First-principles data

Task: estimate the DFT (r2SCAN) result for MnSe (#38).
Answer: θ_CW -1330 K
In experiments on MnSe (Fm-3m), the Curie-Weiss temperature is -360 K.

Q: What does DFT (r2SCAN) give for AgZn(SO4)2 (#12)?
A: The θ_CW is -103 K.

Q: What does DFT (r2SCAN) give for CsRhF6 (#148)?
A: The θ_CW is -8.8 K.

Q: What does r²SCAN+U give for Na3V(BO3)(PO4) (#11)?
A: The θ_CW is -1.7 K.

Q: What does r²SCAN+U give for FrMnVF6 (Imma)?
A: The θ_CW is -18 K.

Q: What does DFT (r2SCAN) give for Cu6InO8 (#225)?
A: The θ_CW is -130 K.

Task: estimate the r²SCAN+U result for SrMnF6 (#163).
Answer: θ_CW -0.94 K

Task: estimate the r²SCAN+U+rVV10 result for Cs2CoCl4 (#62).
Answer: θ_CW -3.2 K

Task: estimate the DFT (r2SCAN) result for CuInTeO6 (#102).
Answer: θ_CW -49 K